Cu2MnHfS4 (Fmm2, orthorhombic) by AM05 -> mean electron mass 0.91 electron masses